Simulation summary

formula & system & method & remark & initial-state gallium 1s core-electron binding energy minus its mean value in the film without defects [eV] & Ga 1s binding energy shift in the initial-state approximation, relative to the same atom without the defect [eV] \\
\hline
amorphous Ga-Zn-O with Ga:Zn = 1:1 & Ga atom (bonded to 4 O; 3.44 Å from the defect) at interstitial H (charge -1; as H on metal; nearest metals Ga at 1.5 Å, Zn at 2.1 Å, Ga at 2.7 Å, Zn at 2.9 Å and Ga at 3.1 Å) & r2SCAN & not checked against measurements; a learned potential made the glass; usually not the lowest form at this charge; without the cell's charged background, about 0.2 eV higher per unit of positive charge; with the core hole its sign may differ & -0.56 & -0.23 \\
amorphous In-Ga-Zn oxide (In:Ga:Zn = 2:3:1) & Ga atom (bonded to 4 O; 2.68 Å from the defect) at interstitial H (charge -1; as a hydroxyl; nearest metals Zn at 2.3 Å, Zn at 2.4 Å, In at 2.6 Å, Ga at 2.6 Å and Ga at 2.7 Å) & r2SCAN & not checked against measurements; a learned potential made the glass; metals trap two of the electrons, and in HSE06 such forms are almost never as stable as charge +1; includes a lasting rearrangement of the glass; without the cell's charged background, about 0.2 eV higher per unit of positive charge; with the core hole its sign may differ & 0.08 & 0.36 \\
amorphous In-Ga oxide (In:Ga = 2:1) & Ga atom (bonded to 4 O; 3.03 Å from the defect) at interstitial H (charge -1; as a hydroxyl; nearest metals Ga at 2.3 Å, Ga at 2.4 Å, In at 2.6 Å, In at 2.8 Å and Ga at 3.0 Å) & r2SCAN & not checked against measurements; a learned potential made the glass; it may ionize in a larger cell; metals trap two of the electrons, and in HSE06 such forms are almost never as stable as charge +1; includes a lasting rearrangement of the glass; without the cell's charged background, about 0.2 eV higher per unit of positive charge; with the core hole its sign may differ & 0.18 & 0.12 \\
amorphous In-Ga-O with In:Ga = 1:5 & Ga atom (bonded to 5 O; 3.74 Å from the defect) at interstitial H (charge -1; as a hydroxyl; nearest metals Ga at 2.6 Å, In at 2.7 Å, Ga at 2.8 Å, Ga at 2.9 Å and Ga at 3.2 Å) & r2SCAN & not checked against measurements; a learned potential made the glass; metals trap two of the electrons, and in HSE06 such forms are almost never as stable as charge +1; includes a lasting rearrangement of the glass; without the cell's charged background, about 0.2 eV higher per unit of positive charge; with the core hole its sign may differ & -0.04 & 0.15 \\
amorphous Ga-Zn-O with Ga:Zn = 2:1 & Ga atom (with a share of the trapped electrons; neighbours O at 1.86, 1.88 and 1.90 Å; nearest metal Ga at 2.43 Å; 4.04 Å from the defect) at interstitial H (charge -1; as a hydroxyl; nearest metals Ga at 2.5 Å, Ga at 2.5 Å, Ga at 2.6 Å, Ga at 3.0 Å and Ga at 3.1 Å) & r2SCAN & not checked against measurements; a learned potential made the glass; metals trap two of the electrons; includes a lasting rearrangement of the glass; without the cell's charged background, about 0.2 eV higher per unit of positive charge; with the core hole its sign may differ & -0.07 & 0.10 \\
non-crystalline Ga2O3 & Ga atom (bonded to 5 O; 3.85 Å from the defect) at interstitial H (charge -1; as a hydroxyl; nearest metals Ga at 2.4 Å, Ga at 2.5 Å, Ga at 2.6 Å, Ga at 2.6 Å and Ga at 2.9 Å) & r2SCAN & not checked against measurements; a learned potential made the glass; metals trap two of the electrons; includes a lasting rearrangement of the glass; without the cell's charged background, about 0.2 eV higher per unit of positive charge; with the core hole its sign may differ & -0.23 & 0.18 \\
amorphous In-Ga-Zn oxide (In:Ga:Zn = 1:4:1) & Ga atom (bonded to 5 O; 3.23 Å from the defect) at an O vacancy holding one H (charge +1; as H on metal; the missing O was bonded to 1 In, 1 Ga and 1 Zn; nearest metals Ga at 2.1 Å, Zn at 2.1 Å, In at 2.7 Å, Ga at 2.7 Å and Zn at 3.1 Å) & r2SCAN & not checked against measurements; a learned potential made the glass; without the cell's charged background, about 0.2 eV higher per unit of positive charge; with the core hole its sign may differ & 0.04 & 0.12 \\
amorphous In-Ga-O with In:Ga = 1:2 & Ga atom (bonded to 6 O; 3.77 Å from the defect) at an O vacancy holding one H (charge +1; as H on metal; the missing O was bonded to 1 In and 2 Ga; nearest metals Ga at 1.8 Å, Ga at 1.9 Å, In at 2.1 Å, Ga at 3.0 Å and Ga at 3.3 Å) & r2SCAN & not checked against measurements; a learned potential made the glass; without the cell's charged background, about 0.2 eV higher per unit of positive charge; with the core hole its sign may differ & -0.01 & 0.16 \\
a-In–Ga–Zn–O with cation ratio In:Ga:Zn = 4:1:1 & Ga atom (bonded to 4 O; 2.58 Å from the defect) at interstitial H (charge +1; as a hydroxyl; nearest metals Zn at 2.4 Å, Zn at 2.5 Å, In at 2.6 Å, Ga at 2.6 Å and Ga at 2.8 Å) & r2SCAN & not checked against measurements; a learned potential made the glass; without the cell's charged background, about 0.2 eV higher per unit of positive charge; with the core hole its sign may differ & 0.16 & 0.11 \\
amorphous Ga-Zn oxide (Ga:Zn = 5:1) & Ga atom (bonded to 4 O and 1 H; to 5 O without the defect; 1.78 Å from the defect) at an O vacancy holding one H (charge +1; as H on metal; the missing O was bonded to 3 Ga; nearest metals Ga at 1.8 Å, Ga at 1.8 Å, Ga at 2.0 Å, Zn at 2.9 Å and Ga at 3.0 Å) & r2SCAN & not checked against measurements; a learned potential made the glass; without the cell's charged background, about 0.2 eV higher per unit of positive charge; with the core hole its sign may differ & 0.07 & 0.32 \\
a-In–Ga–Zn–O with cation ratio In:Ga:Zn = 1:3:6 & Ga atom (bonded to 4 O; 2.44 Å from the defect) at interstitial H (charge +1; as a hydroxyl; nearest metals Ga at 2.4 Å, Ga at 2.5 Å, Zn at 2.8 Å, In at 3.4 Å and Zn at 3.5 Å) & r2SCAN & not checked against measurements; a learned potential made the glass; without the cell's charged background, about 0.2 eV higher per unit of positive charge; with the core hole its sign may differ & 0.64 & 0.56 \\
a-In–Ga–Zn–O with cation ratio In:Ga:Zn = 3:2:1 & Ga atom (bonded to 4 O; 3.37 Å from the defect) at interstitial H (charge -1; as H on metal; nearest metals In at 1.9 Å, In at 1.9 Å, Zn at 2.3 Å, In at 2.7 Å and Ga at 3.3 Å) & r2SCAN & not checked against measurements; a learned potential made the glass; usually not the lowest form at this charge; without the cell's charged background, about 0.2 eV higher per unit of positive charge; with the core hole its sign may differ & 0.27 & 0.31 \\